We ran r²SCAN+U on sodium tetrachlorocobaltate(II) (space group Fd-3m) and found that its density is 2.49 g/cm³ and its energy above competing phases is 23 meV/atom.
When GaMn2V (space group Fm-3m) is calculated with r2SCAN, the density is 6.91 g/cm³, the energy above competing phases is -42 meV/atom, the cohesive energy is 3.80 eV/atom and the states at Fermi level is 0.49 per eV per atom.
When rubidium bisulfate (space group P1) is calculated with rev-vdW-DF2, the density is 2.95 g/cm³ and the energy above competing phases is 10 meV/atom. Measurements on RbHSO4 (monoclinic, P21/c) find a density of 2.892 g/cm³.
We ran r²SCAN+U on CaF4Ti (space group I41/amd) and found that its density is 3.66 g/cm³ and its energy above competing phases is 12 meV/atom.
When ordered Ga0.5Al0.5F2 (space group P4/mbm) is calculated with r²SCAN+rVV10, the density is 3.76 g/cm³, the energy above competing phases is 167 meV/atom and the cohesive energy is 4.81 eV/atom.
When BaLaNiO6Ru (space group I-4) is calculated with r2SCAN, the density is 7.07 g/cm³ and the cohesive energy is 5.68 eV/atom.
When MgNiAl2 (space group Cmcm) is calculated with PBE, the density is 3.57 g/cm³, the cohesive energy is 3.65 eV/atom and the states at Fermi level is 0.35 per eV per atom.
We ran r2SCAN on CoMnSe2 (space group R3m) and found that its density is 4.92 g/cm³ and its energy above competing phases is 18 meV/atom.